DFT results

PdNi₃CaB (P6/mmm) | r²SCAN | formation energy from the elements: -0.40 eV/atom
SnIn₂Pt₉ (P4/mmm) | r²SCAN | formation energy from the elements: -0.43 eV/atom
Y₈CAs₄S₃ (R3̄m) | r²SCAN | ratio of absorption cross-section to particle volume for a small sphere suspended in water at wavelengths of 400 to 700 nm: 12 μm²/μm³ | ratio of absorption cross-section to particle volume for a small sphere suspended in water at wavelengths of 700 to 1350 nm: 13 μm²/μm³
K2HgUI6 (R3) | r2SCAN+U | electron eff. mass (ab plane): 17 m0 | m_e*[001]: 14 m0
Ga₅AgBa₇Se₁₅ (P31c) | r2SCAN+rVV10 | slope of E_g versus pressure: 54.9 meV/GPa | calculated band gap volume deformation potential: -1.86 eV | calculated direct band gap deformation potential ∂E_g,dir/∂ln V: -1.86 eV | bulk modulus B: 33.9 GPa
AgBiOF2 (Cmcm) | r2SCAN shifted to the HSE06 gap | RI at 589 nm (along a): 2.17 | n_b(589 nm): 2.09 | refractive index for 589 nm light polarised parallel to the c-axis: 2.00
Ca₂Ga₂SiO₈H₂ (I4̄2m) | r²SCAN | electron eff. mass (ab plane): 0.47 m0 | m_e*[001]: 0.46 m0
CuPtPdSb (F4̄3m) | r²SCAN | ⟨q_Bader⟩(Pd): -0.27 e | ⟨q_Bader⟩(Pt): -0.75 e | ⟨q_Bader⟩(Cu): 0.31 e | ⟨q_Bader⟩(Sb): 0.71 e
FrRb2Au3P2 (R-3m) | HSE06 | calculated bandgap energy: 1.77 eV
YCo2Al (Pmma) | r²SCAN | ρλ product along the least favorable axis: 38.7 ×10⁻¹⁶ Ω m² | current spin polarisation P: 41 %
Cs2RbRhF6 (Fm-3m) | r²SCAN | energy above the convex hull: 0.0 meV per atom | cohesive energy (E_coh): 3.92 eV/atom | volumetric mass density: 4.77 g/cm^3
AgCu2SbS4 (I-42m) | r²SCAN | Sb 5p orbital occupancy per atom: 2.5 | S 3p orbital occupancy per atom: 4.8 | mean energy of the filled sulfur 3p states measured from the Fermi level: -4.15 eV
PdNiY₆ (Pmc2₁) | r²SCAN | NN Y–Ni separation: 2.73 angstrom | NN Y–Pd separation: 2.79 angstrom
Ba2Pd6ZnB (R-3m) | r²SCAN | DOS(E_F): 0.31 per eV per atom
InNi₆Sc₁₂ (Im3̄) | r²SCAN | Sc 3d orbital occupancy per atom: 1.8 | mean energy of the filled scandium 3d states measured from the Fermi level: -1.48 eV | Ni 3d orbital occupancy per atom: 8.9 | mean energy of the filled nickel 3d states measured from the Fermi level: -2.25 eV | In 5s orbital occupancy per atom: 1.3 | mean energy of the filled indium 5s states measured from the Fermi level: -5.81 eV
GaPt₂Mg₂ (C2/c) | r²SCAN | hyperbolic bandwidth: 0.00 eV | mean imaginary part of the interband dielectric function from 800 to 2500 nm: 44